Formula  Symmetry  Theory  Average volume per atom [Å3/atom]
SmPd3S4  Pm-3n, No. 223  DFT (r2SCAN)  19